* gaseous OsOCl3, name: trichlorooxoosmium: ωB97X-D3(BJ) largest angle subtended at Os by Cl and O 119 °